DFT results

Within r²SCAN, Sc2HfZr3N6 in C2/m is found to have a real part ε_1 of the complex permittivity for 633 nm light of -8.6 and an imaginary permittivity ε″ at 633 nm of 1.6.
Within r²SCAN, tetragonal Al4Nb2Zr in I4/mmm is found to have an intraband plasma frequency of 1.92 eV, a root-mean-square Fermi velocity of 3.74 ×10⁵ m/s, a ρλ of 53.5 ×10⁻¹⁶ Ω m², a lowest free-carrier plasma energy of 1.89 eV, a plasma frequency along the direction where it is highest of 1.98 eV and a ρλ product along the best axis of 51.5 ×10⁻¹⁶ Ω m².